Calculated properties

compound & symmetry & functional & permittivity at 633 nm (ε1) & permittivity at 633 nm (ε2) \\
\hline
VNiIr2 & P4/mmm & r2SCAN & -4.4 & 54 \\
La3SnN2 & #59 & r2SCAN+rVV10 & 12 & 9.2 \\